* rutile GeO₂, Ru substituting for Ge (Ru_Ge): r²SCAN nearest-neighbour Ru–O distance, charge state +2 1.88 Å, Ru displacement from the ideal lattice site, charge state +2 0.00 Å, nearest-neighbour Ru–O distance, charge state 0 1.95 Å, Ru displacement from the ideal lattice site, charge state 0 0.00 Å, nearest-neighbour Ru–O distance, charge state -1 1.98 Å, Ru displacement from the ideal lattice site, charge state -1 0.00 Å
* MgAl₂O₄ spinel (space group Fd3̄m, no. 227), Ru interstitial defect (Ruᵢ): HSE06 (remark: the guest may have taken a host atom's site) nearest-neighbour Ru–O distance, charge state +4 1.94 Å